{"compound": "Hf₂(CN₂)N₂", "space_group": "#164", "method": "r²SCAN", "theoretical least direct gap with spin-orbit coupling [eV]": 3.05}